Calculated properties

| compound | symmetry | system | functional | remark | result |
|---|---|---|---|---|---|
| copper substituted for tungsten at the (114)[1-10] symmetrical tilt grain boundary in C11b-structured WSi2 | - | substituting for W 0.1 Å from the boundary plane, one solute atom per 0.82 nm² | DFT-r2SCAN | not checked against measurements | solute binding energy relative to a substitutional site in bulk WSi2, negative if bound -1.30 eV |
| amorphous Ga-Zn oxide (Ga:Zn = 2:1) | - | O atom (bonded to 2 Ga and 1 Zn at 1.84 to 1.95 Å), defect-free, quenched sample 2 | HSE06 on r2SCAN geometries | such values missed their lab check; a learned potential made the glass | C_Q(¹⁷O) 4.59 MHz |
| amorphous In-Ga-Zn oxide (In:Ga:Zn = 1:1:4) | - | Zn atom (bonded to 4 O; 1.89 Å from the defect) at an O vacancy holding one H (charge -1; as H on metal; the missing O was bonded to 4 Zn; nearest metals Zn at 1.9 Å, Zn at 2.1 Å, Zn at 2.1 Å, Zn at 2.8 Å and Zn at 3.0 Å) | HSE06 on r2SCAN geometries | such values missed their lab check; a learned potential made the glass; it may ionize in a larger cell; metals trap two of the electrons, and in HSE06 such forms are almost never as stable as charge +1 | nuclear quadrupole coupling constant C_Q of ⁶⁷Zn 36.5 MHz |
| amorphous In-Ga-Zn-O (In:Ga:Zn = 5:1:6) | - | O atom (neighbours Ga at 1.86 Å (which has 4 O), Zn at 1.99 Å (4 O), Zn at 2.05 Å (4 O), Zn at 2.14 Å (4 O)), defect-free, quenched sample 3 | HSE06 ΔSCF on r2SCAN geometries | not checked against measurements; a learned potential made the glass | oxygen 1s core-level binding energy minus its mean value in the film without defects 0.97 eV |
| LaNiZn | P-62m | r2SCAN structure | LAK + Boltzmann transport with a constant mean free path | the same calculation in r2SCAN missed its lab check | apparent carrier concentration from the magnitude of the mean Hall coefficient at 295 K 15.2 ×10²² cm⁻³; Hall mobility per nm of mean free path at 295 K 0.271 cm²/Vs |
| bond scission of adsorbed RuH2(PF3)3 that gives RuH2(PF3)2* and PF3* on the Al-terminated (100) surface of RuAl | - | - | harmonic transition-state theory on r2SCAN+rVV10//rev-vdW-DF2 | the same calculation in rev-vdW-DF2 missed its lab check on barriers | log10 of the forward rate coefficient in s⁻¹ at 200 °C 8.5; log10 of the forward rate coefficient in s⁻¹ at 300 °C 9.3; log10 of the forward rate coefficient in s⁻¹ at 400 °C 9.9 |
| H2 adsorbed on silicon (100)-(2×1) with one OH and one H on every dimer, the OH groups lined up on the same side of the row | - | coverage 0.85 per nm², intact | r2SCAN+rVV10 | - | adsorbate charge state from Bader charge analysis (net charge, electron gain negative) 0.00 e; adsorption-induced vacuum level shift -0.02 eV |
| Ba-doped SrTiO3 perovskite (1 Ba replacing Sr per 4 f.u.) | - | (111) film at +2% biaxial strain, space group Pm, pseudocubic axes a ≤ b ≤ c, single domain at 0 K and fixed strain | r2SCAN+rVV10 with PBEsol's Born charges and ε∞ | this method missed its lab check; for one orientation of the dopants; the cell is polar, so this may be a frozen ferroelectric's response; r2SCAN+rVV10 missed a lab check of how strain shifts anatase's soft mode; omits the quantum motion that keeps real SrTiO3 non-polar | out-of-plane ΔP at 1 MV/cm (softer polarity) 6.42 μC cm⁻²; stored energy density U (E = 1 MV/cm, out of plane, softer polarity) 3.31 J/cm³ |
| Ir3Lu5 | P63/mcm, #193 | r2SCAN structure | r2SCAN with spin–orbit coupling + Boltzmann transport with a constant mean free path | the same calculation in r2SCAN missed its lab check; the mean Hall coefficient's sign depends on the scattering that is assumed; may not be converged | apparent carrier concentration from the magnitude of the mean Hall coefficient at 295 K 7.96 ×10²² cm⁻³; Hall mobility per nm of mean free path at 295 K 0.222 cm²/Vs |
| gas-phase abstraction Ru(EtCp)2 + CH3 → Ru(cyclo[C(CH2CH2)CHCHCHCH])(EtCp) + CH4 | - | - | PW6B95-D3(BJ)//ωB97X-D3(BJ) | the same calculation in ωB97M-V missed its lab check on activation energies | ΔH‡(298 K) relative to separated reactants on the doublet surface 43.2 kJ/mol |
| free pair of neutral helium and barium atoms | - | lowest electronic state found, relative to the separate atoms | scalar-relativistic ωB97M-V | not checked against measurements | energy relative to the separated atoms at R = 1.4 Å 8.776 eV; energy relative to the separated atoms at R = 1.5 Å 6.336 eV; energy relative to the separated atoms at R = 1.6 Å 4.559 eV; energy relative to the separated atoms at R = 1.8 Å 2.364 eV; energy relative to the separated atoms at R = 2 Å 1.270 eV; energy relative to the separated atoms at R = 2.2 Å 0.740 eV |
| CH3CCH(ads) on Si-terminated MoSi2(112), tetragonal phase | - | - | optB88-vdW//rev-vdW-DF2 | the same calculation in rev-vdW-DF2 missed its lab check on binding energies | ΔG_ads (harmonic approximation, 200 °C, 10 Pa) -0.74 eV; ΔG_ads (harmonic approximation, 300 °C, 10 Pa) -0.46 eV; ΔG_ads (harmonic approximation, 400 °C, 10 Pa) -0.18 eV |